Computed values

r2SCAN run on α-Be₃N₂(111) finished: ionization energy = 4.8 eV